Calculated properties

DFT (r2SCAN) predicts that AgCuCo6 (#25) has a maximum first-shell bond length around cobalt of 2.801 Å.

DFT (r2SCAN) predicts that SiCoGe (#62) (-2% uniaxial strain along [010]) has a maximum first-shell bond length around cobalt of 2.573 Å and an average Poisson strain of 0.734 %.

DFT (r2SCAN) predicts that Co5Ta3 (#65) (-1.2% uniaxial strain along [010]) has a maximum first-shell bond length around cobalt of 2.738 Å and an average Poisson strain of 0.409 %.

DFT (r2SCAN) gives CsCoS2 (Immm) a maximum first-shell bond length around cobalt of 2.220 Å.

DFT (r2SCAN) predicts that Mn3Fe2Co2 (Fmmm) (+0.8% uniaxial strain along [001]) has a maximum first-shell bond length around cobalt of 2.966 Å and an average Poisson strain of -0.201 %.

DFT (r2SCAN) gives ScTaCoSi2 (C2/m) (at 4 GPa) a maximum first-shell bond length around cobalt of 2.286 Å and a dilatation ΔV/V of -2.130 %.

DFT (PBEsol) predicts that PdCo (#51) has a maximum first-shell bond length around cobalt of 2.697 Å.

DFT (PBEsol) predicts that Ag2CoLa4 (#12) (at 6 GPa) has a maximum first-shell bond length around cobalt of 2.514 Å and a dilatation ΔV/V of -13.23 %.

DFT (PBEsol) predicts that Ni6Co2FeMn3 (#25) (+2% biaxial strain in the (001) plane) has a maximum first-shell bond length around cobalt of 2.526 Å and a relative change in the (001) interplanar spacing of -0.863 %.

DFT (PBEsol) predicts that CoNi4Cu3 (P2/m) (-1% biaxial strain in the (001) plane) has a maximum first-shell bond length around cobalt of 2.499 Å and a relative change in the (001) interplanar spacing of 0.674 %.

DFT (PBEsol) gives Nb2Co7 (C2/m) (+1.6% biaxial strain in the (100) plane) a maximum first-shell bond length around cobalt of 2.792 Å and a relative change in the (100) interplanar spacing of -2.569 %.

DFT (PBEsol) gives Ni5Co (#10) (+0.5% biaxial strain in the (100) plane) a maximum first-shell bond length around cobalt of 2.455 Å and a relative change in the (100) interplanar spacing of -0.372 %.

DFT (PBEsol) gives CoFe4Mn3 (#10) (at 20 GPa) a maximum first-shell bond length around cobalt of 2.372 Å and a dilatation ΔV/V of -7.306 %.

DFT (PBEsol) predicts that Co5Ti3 (#65) has a maximum first-shell bond length around cobalt of 2.791 Å.

DFT (PBEsol) gives Pd3Co3Fe (#44) (at 12 GPa) a maximum first-shell bond length around cobalt of 2.820 Å and a dilatation ΔV/V of -4.911 %.

DFT (r2SCAN) gives NiCoCr4B4 (#47) (-2% biaxial strain in the (100) plane) a maximum first-shell bond length around cobalt of 1.987 Å and a relative change in the (100) interplanar spacing of 1.937 %.

DFT (r2SCAN) predicts that Ga2CoHf (#63) (-1% biaxial strain in the (100) plane) has a maximum first-shell bond length around cobalt of 2.875 Å and a relative change in the (100) interplanar spacing of 0.940 %.

DFT (PBEsol) gives In3Pd4Co (#10) (-0.8% biaxial strain in the (001) plane) a maximum first-shell bond length around cobalt of 2.931 Å and a relative change in the (001) interplanar spacing of 1.145 %.

DFT (r2SCAN) gives CoFeMn2 (#38) (-1% biaxial strain in the (001) plane) a maximum first-shell bond length around cobalt of 2.523 Å and a relative change in the (001) interplanar spacing of 0.771 %.

DFT (r2SCAN) gives Ni2PtCoSi4 (#6) (-2% uniaxial strain along [100]) a maximum first-shell bond length around cobalt of 2.802 Å and an average Poisson strain of 0.631 %.

DFT (r2SCAN) gives RuCoP2 (#11) (+0.5% uniaxial strain along [010]) a maximum first-shell bond length around cobalt of 2.912 Å and an average Poisson strain of -0.139 %.

DFT (PBEsol) gives NiCo5Ir (#65) (+2% biaxial strain in the (100) plane) a maximum first-shell bond length around cobalt of 2.587 Å and a relative change in the (100) interplanar spacing of -2.276 %.

DFT (r2SCAN) predicts that Ti3Co2Si3 (Cmcm) (-1.2% uniaxial strain along [010]) has a maximum first-shell bond length around cobalt of 2.336 Å and an average Poisson strain of 0.354 %.

DFT (PBEsol) predicts that MnCo5Tl6 (Cmmm) (-1% biaxial strain in the (001) plane) has a maximum first-shell bond length around cobalt of 3.251 Å and a relative change in the (001) interplanar spacing of 1.270 %.